r2SCAN meta-GGA gives Ruddlesden-Popper HfSr2O4 (I4/mmm) a r2SCAN band gap without spin-orbit coupling of 4.28 eV.

r2SCAN meta-GGA gives WPt5 (P-62m) an average Bader volume of W of 12.6 Å3 and an average Bader volume of Pt of 15.8 Å3.

r2SCAN meta-GGA gives Cu2MgGe (Cmcm) an interband contribution to ε2 at 0.5 eV of 63, an interband contribution to ε2 at 0.75 eV of 32, an interband contribution to ε2 at 1 eV of 27, an interband contribution to ε2 at 1.25 eV of 25, an interband contribution to ε2 at 1.5 eV of 23 and an interband contribution to ε2 at 2 eV of 21.

HSE06 hybrid DFT gives NaFeHfS3 (P-1) a calculated E_gap of 0.8 eV.

r2SCAN+rVV10 gives C20H28CuN10O8 (P-1) an elastic constant C44 of 9.5 GPa, an elastic constant C55 of 4.3 GPa, an elastic constant C66 of 7.7 GPa, an elastic constant C14 of 2.0 GPa, an elastic constant C15 of 0.6 GPa and an elastic constant C16 of -0.5 GPa.

r2SCAN meta-GGA gives Sc8P3Te3S (R-3m) an EFG Vzz (P) of -0.51 ×10²¹ V/m², an asymmetry parameter of the electric field gradient at P of 0.51, an EFG Vzz (Te) of -4.74 ×10²¹ V/m², an asymmetry parameter of the electric field gradient at Te of 0.91, an EFG Vzz (S) of -0.66 ×10²¹ V/m² and an asymmetry parameter of the electric field gradient at S of 0.00.

r2SCAN meta-GGA gives LuYS3 (Cmcm) an electron density-of-states effective mass of 0.60 m_0, an effective density of states in the conduction band at 300 K of 1.2e+19 cm^-3, an energy separation between the two lowest conduction bands of 0.76 eV, a hole effective mass of 0.71 m_0, a DOS effective mass m*_DOS (holes) of 0.87 m_0 and an effective DOS Nv (T = 300 K) of 2e+19 cm^-3.

r2SCAN meta-GGA gives Ga2Zn2YLa2 (R-3m) a magnitude of the Ga quadrupole coupling constant of 7.86 MHz and a highest NQR transition frequency for Ga of 3.93 MHz.

r2SCAN meta-GGA predicts that Cu2Mn2Sr3P4 (P-3m1) has a volume of 21 Å3/atom.

r2SCAN shifted to the HSE06 gap + spin-orbit coupling predicts that RbCaSbCl6 (P312) has a direct optical absorption onset E_onset at 1 μm⁻¹ of 4.06 eV, a calculated absorption onset relative to the band gap of 0.00 eV, a direct optical absorption onset E_onset at 10 μm⁻¹ of 4.17 eV, a coefficient of direct absorption for 589 nm light of 0.00 per μm and a photovoltaic efficiency limit of a 0.5 μm film from direct optical transitions of 0.0 %.

r2SCAN meta-GGA gives RuNbBaAs2 (I-4m2) an avg. Im ε_inter for λ from 800 to 2500 nm of 19.

r2SCAN shifted to the HSE06 gap gives AgC3O4N (Pbca) a calculated absorption onset relative to the band gap of 0.12 eV, a direct optical absorption onset E_onset at 10 μm⁻¹ of 3.07 eV, a coefficient of direct absorption for 589 nm light of 0.00 per μm and a photovoltaic efficiency limit of a 0.5 μm film from direct optical transitions of 10.8 %.

r2SCAN+rVV10 gives RbCs2Sb2Cl9 (P-3m1) an in-plane (ab) hole effective mass of 1.7 m_0 and a mh* (∥ c) of 0.53 m_0.

r2SCAN + spin-orbit coupling predicts that SrBa2TeO6 (Fm-3m) has a spin-orbit split-off energy of 0.018 eV, a spin splitting of the valence band of 0.00 meV, a valence-band spin-splitting strength αv of 0.00 eV Å, a conduction-band spin splitting of 0.00 meV and a linear spin-splitting coefficient of the conduction band of 0.00 eV Å.

r2SCAN+U predicts that Cs2Mo3O19P5 (P21/m) has a Cs 5p orbital occupancy per atom of 6.0, an occupied Cs 5p band center relative to the valence band maximum of -7.72 eV, a Mo 4d orbital occupancy per atom of 3.8, an occupied Mo 4d band center relative to the valence band maximum of -3.75 eV, a P 3p orbital occupancy per atom of 1.1 and an occupied P 3p band center relative to the valence band maximum of -6.90 eV.

r2SCAN meta-GGA gives Ba2InPaO6 (Fm-3m) a Ba 5p orbital occupancy per atom of 5.9, an occupied Ba 5p band center relative to the valence band maximum of -11.37 eV, an In 5s orbital occupancy per atom of 0.6, an occupied In 5s band center relative to the valence band maximum of -4.87 eV, an In 5p orbital occupancy per atom of 0.8 and an occupied In 5p band center relative to the valence band maximum of -3.05 eV.